First-principles data

* an O vacancy in a stack of amorphous HfO2 between Ti3AlC(001) electrodes, 2.1 Å from the electrode's outer plane at interface 2, at a site bonded to 2 Hf + 1 Ti, 7.2×10¹³ per cm²: LAK (remark: one site in one model) number of electrons the electrode gains from the defect, from Bader analysis -0.05
* oxygen vacancy defect in an amorphous Al2O3 capacitor with top and bottom Pt(111) electrodes, interface #1, 3.2 Å from the electrode's outermost atomic layer, in amorphous Al2O3, CN = 3 (Al), 9.9×10¹³/cm²: r2SCAN (remark: one site in one model; the defect moves or rebonds away from this site) number of electrons the electrode gains from the defect, from Bader analysis 1.25, shortest distance between Al atoms across the vacancy 3.14 angstrom
* O vacancy in a stack of monoclinic HfO2(010) sandwiched between Pt(111) electrodes, 4.1 angstrom from the electrode's outer atomic plane at interface no. 1, inside monoclinic HfO2, bonding partners 3 Hf, 9.4×10¹³ per square centimetre: LAK (remark: one site in one model; the defect moves or rebonds away from this site; includes another atom's leaving its site; run without spin) number of electrons the electrode gains from the defect, from Bader analysis 0.93
* an O vacancy in a stack of amorphous Al2O3 between Mo(110) electrodes, 2.5 Å from the electrode's outer plane at interface 2, at a site bonded to 2 Al + 1 Mo, 8.9×10¹³ per cm²: r2SCAN (remark: one site in one model) number of electrons the electrode gains from the defect, from Bader analysis 0.37, distance between the closest Al and Mo atoms across the vacancy 2.85 angstrom
* N_O in the TaC(001)/m-HfO2(001)/TaC(001) stack, N = 7.5×10¹³ cm⁻², 2.1 Å from the electrode's outermost plane at interface 1, site with 2 Hf and 1 Ta bonds: HSE06 (remark: one site in one model) number of electrons the electrode gains from the defect, from Bader analysis -0.27, nitrogen Bader charge -1.64 e
* H occupying one O site in a stack of orthorhombic-phase Hf0.5Zr0.5O2 between (111)-oriented TiN electrodes, N = 6.3×10¹³ cm⁻², 0.9 Å from the electrode's outermost plane at interface 1, site with 3 Ti and 1 Zr bonds: r2SCAN (remark: one site in one model) number of electrons the electrode gains from the defect, from Bader analysis 0.39, H–Ti bond length, the shortest bond of the H atom 2.01 angstrom, hydrogen Bader charge -0.78 e
* Mo on Si's site in a stack of amorphous SiO2 between Mo(110) electrodes with 1.8 more O per nm², site 2.4 Å from the electrode's outer plane (interface 1), 4 O neighbours, 8.9×10¹³ /cm²: HSE06 (remark: one site in one model; includes another atom's leaving its site) number of electrons the electrode gains from the defect, from Bader analysis -0.78, molybdenum Bader charge 1.30 e
* La on Hf's site in a stack of monoclinic HfO2(010) between TiN(001) electrodes with 3.7 more O per nm², 2.8 Å from the electrode's outer plane at interface 1, at a site bonded to 6 O, 9.4×10¹³ per cm²: HSE06 (remark: one site in one model) number of electrons the electrode gains from the defect, from Bader analysis -0.27, lanthanum Bader charge 2.19 e
* an O vacancy in a stack of amorphous Al2O3 between Ru(0001) electrodes, 3.6 Å from the electrode's outer plane at interface 2, in the amorphous Al2O3, at a site bonded to 3 Al, 10.5×10¹³ per cm²: LAK (remark: one site in one model; unstable Bader basins) number of electrons the electrode gains from the defect, from Bader analysis 0.04
* H in place of O in the a-HfO2 stack between TaN(001) electrodes, N = 8.0×10¹³ cm⁻², 1.7 Å from the electrode's outermost plane at interface 1, site with 3 Hf and 1 Ta bonds: PBEsol (remark: one site in one model) number of electrons the electrode gains from the defect, from Bader analysis 0.47, hydrogen Bader charge -0.59 e
* Si_Hf in the W(110)/a-HfO2/W(110) stack with 6.2 excess O per nm², interface #1, 3.2 Å from the electrode's outermost atomic layer, in amorphous HfO2, CN = 7 (O), 8.8×10¹³/cm²: r2SCAN (remark: one site in one model) number of electrons the electrode gains from the defect, from Bader analysis 0.15, Si–O bond length, the shortest bond of the Si atom 1.72 angstrom, silicon Bader charge 3.31 e
* N_O in an amorphous-Al2O3 stack between W(110) electrodes carrying 6.2×10¹⁴ additional O per cm², N = 8.8×10¹³ cm⁻², 1.2 Å from the electrode's outermost plane at interface 1, site with 1 Al and 3 W bonds: r2SCAN (remark: one site in one model) number of electrons the electrode gains from the defect, from Bader analysis -0.28, N–Al bond length, the shortest bond of the N atom 1.84 angstrom, nitrogen Bader charge -1.75 e